DFT results

Yb₃ScO₆ (R-3, rhombohedral) by r2SCAN → hull distance 12 meV/atom, cohesive energy (E_coh) 6.27 eV atom⁻¹, density ρ 8.11 g/cc, heat of formation with spin-orbit effects included -3.591 eV atom⁻¹
Na₂GeSe₃ (P2₁/c, monoclinic) by r²SCAN+rVV10 → hull distance 0.0 meV/atom, cohesive energy (E_coh) 3.30 eV atom⁻¹, density ρ 3.80 g/cc; vs observed: Na2GeSe3 (monoclinic, second modification): density 3.72 g/cm³ (calculated from lattice parameters, X-ray)
PmBN₂ (R-3c, rhombohedral) by r2SCAN → effective hole mass parallel to the ab plane 1.5 m0, hole effective mass along the c axis 1.1 m0
YAu₃Ga₃ (P2₁/m, monoclinic) by r2SCAN → average QTAIM charge of Y 1.77 e, average QTAIM charge of Au -0.97 e, average QTAIM charge of Ga 0.38 e
K₆Pb₂O₅ (P-1, triclinic) by r2SCAN → second-order elastic constant C24 1.4 GPa, second-order elastic constant C25 0.9 GPa, second-order elastic constant C26 -2.3 GPa, second-order elastic constant C34 0.3 GPa, second-order elastic constant C35 1.3 GPa, second-order elastic constant C36 -2.1 GPa
Ni₂RhP (Cmcm, orthorhombic) by r2SCAN → unscreened plasma frequency 3.83 eV, Fermi velocity vF (rms) 3.22 ×10⁵ m/s, λ × ρ0 11.3 ×10⁻¹⁶ Ω m², lowest free-carrier plasma energy 3.36 eV, highest plasma frequency ωp in any direction 4.27 eV, product of resistivity and electron mean free path along the most favourable axis 9.53 ×10⁻¹⁶ Ω m²
CuSn(NH₃)₂(OH)₆ (P-1, triclinic) by r²SCAN+U+rVV10 → average QTAIM charge of N -1.18 e, average QTAIM charge of H 0.52 e, average QTAIM charge of Cu 1.17 e, average QTAIM charge of Sn 2.59 e, average QTAIM charge of O -1.28 e
Y₃P₂S (Immm, orthorhombic) by r2SCAN → unscreened plasma frequency 4.36 eV, Fermi velocity vF (rms) 8.30 ×10⁵ m/s, λ × ρ0 21.7 ×10⁻¹⁶ Ω m², lowest free-carrier plasma energy 4.12 eV, highest plasma frequency ωp in any direction 4.58 eV, product of resistivity and electron mean free path along the most favourable axis 20.2 ×10⁻¹⁶ Ω m²